crystal, space group, method, remark, formation energy per atom [eV per atom], expt.
KCaTa2O6, Cmmm, hybrid DFT (HSE06), doubtful: it includes the strain energy of another functional's geometry, -2.9, -
WSnS2Se2, P-3m1, hybrid DFT (HSE06), doubtful: it includes the strain energy of another functional's geometry, -0.3, -
stannite SnZnCu2Se4, -, vdW-DF-cx, -, -0.3, "SnZnCu2Se4 (I-4): formation enthalpy = -391.91 kJ/mol (298 K, calorimetry from elements)"
In3CuPt2La3, "P-62m, hexagonal", DFT (r2SCAN), -, -0.9, -